Computed values

[binary-encounter-Bethe (BEB) theory on Hartree-Fock orbitals with an ωB97M-V threshold] gaseous HfCl3(OCH2CF3), name: trichloro(2,2,2-trifluoroethoxo)hafnium (remark: not checked against measurements; Hartree-Fock's electronic state may differ from DFT's): electron collisional ionisation rate coefficient in a Maxwellian plasma with kT_e = 2 eV = 1.6e-16 m³/s, electron collisional ionisation rate coefficient in a Maxwellian plasma with kT_e = 3 eV = 1.9e-15 m³/s, electron collisional ionisation rate coefficient in a Maxwellian plasma with kT_e = 5 eV = 1.7e-14 m³/s, electron collisional ionisation rate coefficient in a Maxwellian plasma with kT_e = 10 eV = 1.1e-13 m³/s
[binary-encounter-Bethe (BEB) theory on Hartree-Fock orbitals with an ωB97M-V threshold] gaseous RuO2Cl2, name: dichlorodioxoruthenium (remark: not checked against measurements; its ionization threshold is unsure; Hartree-Fock's electronic state may differ from DFT's): electron collisional ionisation rate coefficient in a Maxwellian plasma with kT_e = 2 eV = 1.9e-16 m³/s, electron collisional ionisation rate coefficient in a Maxwellian plasma with kT_e = 3 eV = 1.8e-15 m³/s, electron collisional ionisation rate coefficient in a Maxwellian plasma with kT_e = 5 eV = 1.3e-14 m³/s, electron collisional ionisation rate coefficient in a Maxwellian plasma with kT_e = 10 eV = 7.5e-14 m³/s
[binary-encounter-Bethe (BEB) theory on Hartree-Fock orbitals with an ωB97M-V threshold] gaseous Al(OMe)3, name: trimethoxoaluminium (remark: not checked against measurements): electron collisional ionisation rate coefficient in a Maxwellian plasma with kT_e = 2 eV = 2.3e-16 m³/s, electron collisional ionisation rate coefficient in a Maxwellian plasma with kT_e = 3 eV = 2.1e-15 m³/s, electron collisional ionisation rate coefficient in a Maxwellian plasma with kT_e = 5 eV = 1.6e-14 m³/s, electron collisional ionisation rate coefficient in a Maxwellian plasma with kT_e = 10 eV = 9.1e-14 m³/s
[binary-encounter-Bethe (BEB) theory on Hartree-Fock orbitals with an ωB97M-V threshold] gaseous SnH2(NH2)2, name: diamidodihydridotin (remark: not checked against measurements): electron collisional ionisation rate coefficient in a Maxwellian plasma with kT_e = 2 eV = 2.8e-16 m³/s, electron collisional ionisation rate coefficient in a Maxwellian plasma with kT_e = 3 eV = 2.2e-15 m³/s, electron collisional ionisation rate coefficient in a Maxwellian plasma with kT_e = 5 eV = 1.4e-14 m³/s, electron collisional ionisation rate coefficient in a Maxwellian plasma with kT_e = 10 eV = 7e-14 m³/s
[binary-encounter-Bethe (BEB) theory on Hartree-Fock orbitals with an ωB97M-V threshold] gaseous TaCl5(NMe3), name: pentachloro(trimethylamine)tantalum (remark: not checked against measurements; Hartree-Fock's electronic state may differ from DFT's): electron collisional ionisation rate coefficient in a Maxwellian plasma with kT_e = 2 eV = 3.6e-16 m³/s, electron collisional ionisation rate coefficient in a Maxwellian plasma with kT_e = 3 eV = 3.9e-15 m³/s, electron collisional ionisation rate coefficient in a Maxwellian plasma with kT_e = 5 eV = 3.1e-14 m³/s, electron collisional ionisation rate coefficient in a Maxwellian plasma with kT_e = 10 eV = 1.8e-13 m³/s
[binary-encounter-Bethe (BEB) theory on Hartree-Fock orbitals with an ωB97M-V threshold] gaseous TiCl(OMe)2, name: chlorodimethoxotitanium (remark: not checked against measurements; Hartree-Fock's electronic state may differ from DFT's): electron collisional ionisation rate coefficient in a Maxwellian plasma with kT_e = 2 eV = 7.4e-16 m³/s, electron collisional ionisation rate coefficient in a Maxwellian plasma with kT_e = 3 eV = 4.4e-15 m³/s, electron collisional ionisation rate coefficient in a Maxwellian plasma with kT_e = 5 eV = 2.4e-14 m³/s, electron collisional ionisation rate coefficient in a Maxwellian plasma with kT_e = 10 eV = 1.1e-13 m³/s
[binary-encounter-Bethe (BEB) theory on Hartree-Fock orbitals with an ωB97M-V threshold] gaseous Hf(NMe2)2(OiPr), name: bis(dimethylamido)(isopropoxo)hafnium (remark: not checked against measurements; Hartree-Fock's electronic state may differ from DFT's): electron collisional ionisation rate coefficient in a Maxwellian plasma with kT_e = 2 eV = 2.1e-15 m³/s, electron collisional ionisation rate coefficient in a Maxwellian plasma with kT_e = 3 eV = 9.8e-15 m³/s, electron collisional ionisation rate coefficient in a Maxwellian plasma with kT_e = 5 eV = 4.6e-14 m³/s, electron collisional ionisation rate coefficient in a Maxwellian plasma with kT_e = 10 eV = 2.1e-13 m³/s
[binary-encounter-Bethe (BEB) theory on Hartree-Fock orbitals with an ωB97M-V threshold] gaseous Zr(CF3)(OMe)3, name: trimethoxo(trifluoromethyl)zirconium (remark: not checked against measurements; Hartree-Fock's electronic state may differ from DFT's): electron collisional ionisation rate coefficient in a Maxwellian plasma with kT_e = 2 eV = 1.9e-16 m³/s, electron collisional ionisation rate coefficient in a Maxwellian plasma with kT_e = 3 eV = 2e-15 m³/s, electron collisional ionisation rate coefficient in a Maxwellian plasma with kT_e = 5 eV = 1.6e-14 m³/s, electron collisional ionisation rate coefficient in a Maxwellian plasma with kT_e = 10 eV = 1e-13 m³/s
[binary-encounter-Bethe (BEB) theory on Hartree-Fock orbitals with an ωB97M-V threshold] gaseous GeCl3(dmae), name: trichloro(2-dimethylaminoethoxy)germane (remark: not checked against measurements): electron collisional ionisation rate coefficient in a Maxwellian plasma with kT_e = 2 eV = 3.5e-16 m³/s, electron collisional ionisation rate coefficient in a Maxwellian plasma with kT_e = 3 eV = 3.5e-15 m³/s, electron collisional ionisation rate coefficient in a Maxwellian plasma with kT_e = 5 eV = 2.7e-14 m³/s, electron collisional ionisation rate coefficient in a Maxwellian plasma with kT_e = 10 eV = 1.5e-13 m³/s
[binary-encounter-Bethe (BEB) theory on Hartree-Fock orbitals with an ωB97M-V threshold] gaseous Ir(MeCp), name: (methylcyclopentadienyl)iridium (remark: not checked against measurements; Hartree-Fock's electronic state may differ from DFT's): electron collisional ionisation rate coefficient in a Maxwellian plasma with kT_e = 2 eV = 1.6e-15 m³/s, electron collisional ionisation rate coefficient in a Maxwellian plasma with kT_e = 3 eV = 8.2e-15 m³/s, electron collisional ionisation rate coefficient in a Maxwellian plasma with kT_e = 5 eV = 3.8e-14 m³/s, electron collisional ionisation rate coefficient in a Maxwellian plasma with kT_e = 10 eV = 1.6e-13 m³/s
[binary-encounter-Bethe (BEB) theory on Hartree-Fock orbitals with an ωB97M-V threshold] gaseous Sn(OMe)4, name: tetramethoxotin (remark: not checked against measurements): electron collisional ionisation rate coefficient in a Maxwellian plasma with kT_e = 2 eV = 3.2e-16 m³/s, electron collisional ionisation rate coefficient in a Maxwellian plasma with kT_e = 3 eV = 2.9e-15 m³/s, electron collisional ionisation rate coefficient in a Maxwellian plasma with kT_e = 5 eV = 2.1e-14 m³/s, electron collisional ionisation rate coefficient in a Maxwellian plasma with kT_e = 10 eV = 1.2e-13 m³/s
[binary-encounter-Bethe (BEB) theory on Hartree-Fock orbitals with an ωB97M-V threshold] gaseous NbOCl2, name: dichlorooxoniobium (remark: not checked against measurements; Hartree-Fock's electronic state may differ from DFT's): electron collisional ionisation rate coefficient in a Maxwellian plasma with kT_e = 2 eV = 1.8e-16 m³/s, electron collisional ionisation rate coefficient in a Maxwellian plasma with kT_e = 3 eV = 1.7e-15 m³/s, electron collisional ionisation rate coefficient in a Maxwellian plasma with kT_e = 5 eV = 1.3e-14 m³/s, electron collisional ionisation rate coefficient in a Maxwellian plasma with kT_e = 10 eV = 7.1e-14 m³/s
[binary-encounter-Bethe (BEB) theory on Hartree-Fock orbitals with an ωB97M-V threshold] gaseous Sb(OH)3, name: trihydroxoantimony (remark: not checked against measurements): electron collisional ionisation rate coefficient in a Maxwellian plasma with kT_e = 2 eV = 1.2e-16 m³/s, electron collisional ionisation rate coefficient in a Maxwellian plasma with kT_e = 3 eV = 1.2e-15 m³/s, electron collisional ionisation rate coefficient in a Maxwellian plasma with kT_e = 5 eV = 8.7e-15 m³/s, electron collisional ionisation rate coefficient in a Maxwellian plasma with kT_e = 10 eV = 5.1e-14 m³/s
[binary-encounter-Bethe (BEB) theory on Hartree-Fock orbitals with an ωB97M-V threshold] gaseous Te(CF3)Cl, name: chloro(trifluoromethyl)tellurium (remark: not checked against measurements): electron collisional ionisation rate coefficient in a Maxwellian plasma with kT_e = 2 eV = 3.3e-16 m³/s, electron collisional ionisation rate coefficient in a Maxwellian plasma with kT_e = 3 eV = 2.4e-15 m³/s, electron collisional ionisation rate coefficient in a Maxwellian plasma with kT_e = 5 eV = 1.4e-14 m³/s, electron collisional ionisation rate coefficient in a Maxwellian plasma with kT_e = 10 eV = 7.3e-14 m³/s
[binary-encounter-Bethe (BEB) theory on Hartree-Fock orbitals with an ωB97M-V threshold] gaseous Rh(allyl)(CO), name: (allyl)(carbonyl)rhodium (remark: not checked against measurements; Hartree-Fock's electronic state may differ from DFT's): electron collisional ionisation rate coefficient in a Maxwellian plasma with kT_e = 2 eV = 7.7e-16 m³/s, electron collisional ionisation rate coefficient in a Maxwellian plasma with kT_e = 3 eV = 4.7e-15 m³/s, electron collisional ionisation rate coefficient in a Maxwellian plasma with kT_e = 5 eV = 2.5e-14 m³/s, electron collisional ionisation rate coefficient in a Maxwellian plasma with kT_e = 10 eV = 1.2e-13 m³/s
[binary-encounter-Bethe (BEB) theory on Hartree-Fock orbitals with an ωB97M-V threshold] gaseous NiBr(NH2), name: amidobromonickel (remark: not checked against measurements; its ionization threshold is unsure; Hartree-Fock's electronic state may differ from DFT's): electron collisional ionisation rate coefficient in a Maxwellian plasma with kT_e = 2 eV = 2.8e-16 m³/s, electron collisional ionisation rate coefficient in a Maxwellian plasma with kT_e = 3 eV = 2.3e-15 m³/s, electron collisional ionisation rate coefficient in a Maxwellian plasma with kT_e = 5 eV = 1.4e-14 m³/s, electron collisional ionisation rate coefficient in a Maxwellian plasma with kT_e = 10 eV = 7e-14 m³/s
[binary-encounter-Bethe (BEB) theory on Hartree-Fock orbitals with an ωB97M-V threshold] gaseous CoCp(CO)2, name: dicarbonyl(cyclopentadienyl)cobalt (remark: not checked against measurements; its ionization threshold is unsure; Hartree-Fock's electronic state may differ from DFT's): electron collisional ionisation rate coefficient in a Maxwellian plasma with kT_e = 2 eV = 6.7e-16 m³/s, electron collisional ionisation rate coefficient in a Maxwellian plasma with kT_e = 3 eV = 3.9e-15 m³/s, electron collisional ionisation rate coefficient in a Maxwellian plasma with kT_e = 5 eV = 2.1e-14 m³/s, electron collisional ionisation rate coefficient in a Maxwellian plasma with kT_e = 10 eV = 1.1e-13 m³/s
[binary-encounter-Bethe (BEB) theory on Hartree-Fock orbitals with an ωB97M-V threshold] gaseous La(NH2)3, name: triamidolanthanum (remark: not checked against measurements; Hartree-Fock's electronic state may differ from DFT's): electron collisional ionisation rate coefficient in a Maxwellian plasma with kT_e = 2 eV = 6.6e-16 m³/s, electron collisional ionisation rate coefficient in a Maxwellian plasma with kT_e = 3 eV = 4.3e-15 m³/s, electron collisional ionisation rate coefficient in a Maxwellian plasma with kT_e = 5 eV = 2.3e-14 m³/s, electron collisional ionisation rate coefficient in a Maxwellian plasma with kT_e = 10 eV = 1e-13 m³/s
[binary-encounter-Bethe (BEB) theory on Hartree-Fock orbitals with an ωB97M-V threshold] gaseous GeMe2(NH2)2, name: diaminodimethylgermane (remark: not checked against measurements): electron collisional ionisation rate coefficient in a Maxwellian plasma with kT_e = 2 eV = 3.4e-16 m³/s, electron collisional ionisation rate coefficient in a Maxwellian plasma with kT_e = 3 eV = 2.7e-15 m³/s, electron collisional ionisation rate coefficient in a Maxwellian plasma with kT_e = 5 eV = 1.8e-14 m³/s, electron collisional ionisation rate coefficient in a Maxwellian plasma with kT_e = 10 eV = 9.6e-14 m³/s
[binary-encounter-Bethe (BEB) theory on Hartree-Fock orbitals with an ωB97M-V threshold] gaseous MoCp(CO), name: carbonyl(cyclopentadienyl)molybdenum (remark: not checked against measurements; Hartree-Fock's electronic state may differ from DFT's; a ground state's spin is unsure): electron collisional ionisation rate coefficient in a Maxwellian plasma with kT_e = 2 eV = 1.6e-15 m³/s, electron collisional ionisation rate coefficient in a Maxwellian plasma with kT_e = 3 eV = 8e-15 m³/s, electron collisional ionisation rate coefficient in a Maxwellian plasma with kT_e = 5 eV = 3.6e-14 m³/s, electron collisional ionisation rate coefficient in a Maxwellian plasma with kT_e = 10 eV = 1.5e-13 m³/s
[binary-encounter-Bethe (BEB) theory on Hartree-Fock orbitals with an ωB97M-V threshold] gaseous AlCl, name: aluminium monochloride (remark: not checked against measurements): electron collisional ionisation rate coefficient in a Maxwellian plasma with kT_e = 2 eV = 3.5e-16 m³/s, electron collisional ionisation rate coefficient in a Maxwellian plasma with kT_e = 3 eV = 2.5e-15 m³/s, electron collisional ionisation rate coefficient in a Maxwellian plasma with kT_e = 5 eV = 1.4e-14 m³/s, electron collisional ionisation rate coefficient in a Maxwellian plasma with kT_e = 10 eV = 6e-14 m³/s
[binary-encounter-Bethe (BEB) theory on Hartree-Fock orbitals with an ωB97M-V threshold] gaseous MoO2Cl2(SMe2), name: dichloro(dimethyl sulfide)dioxomolybdenum (remark: not checked against measurements; Hartree-Fock's electronic state may differ from DFT's): electron collisional ionisation rate coefficient in a Maxwellian plasma with kT_e = 2 eV = 2.8e-16 m³/s, electron collisional ionisation rate coefficient in a Maxwellian plasma with kT_e = 3 eV = 2.8e-15 m³/s, electron collisional ionisation rate coefficient in a Maxwellian plasma with kT_e = 5 eV = 2.1e-14 m³/s, electron collisional ionisation rate coefficient in a Maxwellian plasma with kT_e = 10 eV = 1.3e-13 m³/s
[binary-encounter-Bethe (BEB) theory on Hartree-Fock orbitals with an ωB97M-V threshold] gaseous Se(OH)(OMe), name: hydroxo(methoxo)selenium (remark: not checked against measurements): electron collisional ionisation rate coefficient in a Maxwellian plasma with kT_e = 2 eV = 3.2e-16 m³/s, electron collisional ionisation rate coefficient in a Maxwellian plasma with kT_e = 3 eV = 2.2e-15 m³/s, electron collisional ionisation rate coefficient in a Maxwellian plasma with kT_e = 5 eV = 1.3e-14 m³/s, electron collisional ionisation rate coefficient in a Maxwellian plasma with kT_e = 10 eV = 6.4e-14 m³/s
[binary-encounter-Bethe (BEB) theory on Hartree-Fock orbitals with an ωB97M-V threshold] gaseous dmae, name: 2-dimethylaminoethoxyl radical (remark: not checked against measurements): electron collisional ionisation rate coefficient in a Maxwellian plasma with kT_e = 2 eV = 2.8e-16 m³/s, electron collisional ionisation rate coefficient in a Maxwellian plasma with kT_e = 3 eV = 2.1e-15 m³/s, electron collisional ionisation rate coefficient in a Maxwellian plasma with kT_e = 5 eV = 1.4e-14 m³/s, electron collisional ionisation rate coefficient in a Maxwellian plasma with kT_e = 10 eV = 8.2e-14 m³/s
[binary-encounter-Bethe (BEB) theory on Hartree-Fock orbitals with an ωB97M-V threshold] gaseous IF5, name: iodine pentafluoride (remark: not checked against measurements): electron collisional ionisation rate coefficient in a Maxwellian plasma with kT_e = 2 eV = 1.4e-17 m³/s, electron collisional ionisation rate coefficient in a Maxwellian plasma with kT_e = 3 eV = 2.2e-16 m³/s, electron collisional ionisation rate coefficient in a Maxwellian plasma with kT_e = 5 eV = 2.9e-15 m³/s, electron collisional ionisation rate coefficient in a Maxwellian plasma with kT_e = 10 eV = 2.7e-14 m³/s
[binary-encounter-Bethe (BEB) theory on Hartree-Fock orbitals with an ωB97M-V threshold] gaseous TaCl(OEt), name: chloro(ethoxo)tantalum (remark: not checked against measurements; Hartree-Fock's electronic state may differ from DFT's; a ground state's spin is unsure; spin-contaminated): electron collisional ionisation rate coefficient in a Maxwellian plasma with kT_e = 2 eV = 7.6e-16 m³/s, electron collisional ionisation rate coefficient in a Maxwellian plasma with kT_e = 3 eV = 4.6e-15 m³/s, electron collisional ionisation rate coefficient in a Maxwellian plasma with kT_e = 5 eV = 2.4e-14 m³/s, electron collisional ionisation rate coefficient in a Maxwellian plasma with kT_e = 10 eV = 1.1e-13 m³/s
[binary-encounter-Bethe (BEB) theory on Hartree-Fock orbitals with an ωB97M-V threshold] gaseous ZrI2, name: zirconium diiodide (remark: not checked against measurements; Hartree-Fock's electronic state may differ from DFT's): electron collisional ionisation rate coefficient in a Maxwellian plasma with kT_e = 2 eV = 1.2e-15 m³/s, electron collisional ionisation rate coefficient in a Maxwellian plasma with kT_e = 3 eV = 7.3e-15 m³/s, electron collisional ionisation rate coefficient in a Maxwellian plasma with kT_e = 5 eV = 3.7e-14 m³/s, electron collisional ionisation rate coefficient in a Maxwellian plasma with kT_e = 10 eV = 1.5e-13 m³/s
[binary-encounter-Bethe (BEB) theory on Hartree-Fock orbitals with an ωB97M-V threshold] gaseous SiMe(CF3), name: methyl(trifluoromethyl)silicon (remark: not checked against measurements): electron collisional ionisation rate coefficient in a Maxwellian plasma with kT_e = 2 eV = 2.5e-16 m³/s, electron collisional ionisation rate coefficient in a Maxwellian plasma with kT_e = 3 eV = 1.8e-15 m³/s, electron collisional ionisation rate coefficient in a Maxwellian plasma with kT_e = 5 eV = 1.1e-14 m³/s, electron collisional ionisation rate coefficient in a Maxwellian plasma with kT_e = 10 eV = 5.9e-14 m³/s
[binary-encounter-Bethe (BEB) theory on Hartree-Fock orbitals with an ωB97M-V threshold] gaseous InCl2(NMe3), name: dichloro(trimethylamine)indium (remark: not checked against measurements): electron collisional ionisation rate coefficient in a Maxwellian plasma with kT_e = 2 eV = 6e-16 m³/s, electron collisional ionisation rate coefficient in a Maxwellian plasma with kT_e = 3 eV = 4.3e-15 m³/s, electron collisional ionisation rate coefficient in a Maxwellian plasma with kT_e = 5 eV = 2.7e-14 m³/s, electron collisional ionisation rate coefficient in a Maxwellian plasma with kT_e = 10 eV = 1.4e-13 m³/s
[binary-encounter-Bethe (BEB) theory on Hartree-Fock orbitals with an ωB97M-V threshold] gaseous Ni(EtCp)(OH), name: (ethylcyclopentadienyl)(hydroxo)nickel (remark: not checked against measurements; its ionization threshold is unsure; Hartree-Fock's electronic state may differ from DFT's): electron collisional ionisation rate coefficient in a Maxwellian plasma with kT_e = 2 eV = 5.8e-16 m³/s, electron collisional ionisation rate coefficient in a Maxwellian plasma with kT_e = 3 eV = 4e-15 m³/s, electron collisional ionisation rate coefficient in a Maxwellian plasma with kT_e = 5 eV = 2.4e-14 m³/s, electron collisional ionisation rate coefficient in a Maxwellian plasma with kT_e = 10 eV = 1.2e-13 m³/s
[binary-encounter-Bethe (BEB) theory on Hartree-Fock orbitals with an ωB97M-V threshold] gaseous LuMe2, name: dimethyllutetium (remark: not checked against measurements; Hartree-Fock's electronic state may differ from DFT's): electron collisional ionisation rate coefficient in a Maxwellian plasma with kT_e = 2 eV = 1.5e-15 m³/s, electron collisional ionisation rate coefficient in a Maxwellian plasma with kT_e = 3 eV = 6.4e-15 m³/s, electron collisional ionisation rate coefficient in a Maxwellian plasma with kT_e = 5 eV = 2.6e-14 m³/s, electron collisional ionisation rate coefficient in a Maxwellian plasma with kT_e = 10 eV = 9.9e-14 m³/s
[binary-encounter-Bethe (BEB) theory on Hartree-Fock orbitals with an ωB97M-V threshold] gaseous NCl3, name: nitrogen trichloride (remark: not checked against measurements): electron collisional ionisation rate coefficient in a Maxwellian plasma with kT_e = 2 eV = 1.6e-16 m³/s, electron collisional ionisation rate coefficient in a Maxwellian plasma with kT_e = 3 eV = 1.6e-15 m³/s, electron collisional ionisation rate coefficient in a Maxwellian plasma with kT_e = 5 eV = 1.2e-14 m³/s, electron collisional ionisation rate coefficient in a Maxwellian plasma with kT_e = 10 eV = 6.9e-14 m³/s